Calculated properties

KCrAs2O7 (space group P-1) was studied in r2SCAN+U, where its mean Bader basin volume (K) equals 20.5 Å³, its mean Bader basin volume (Cr) equals 7.7 Å³, its mean Bader basin volume (As) equals 7.8 Å³ and its mean Bader basin volume (O) equals 15.5 Å³.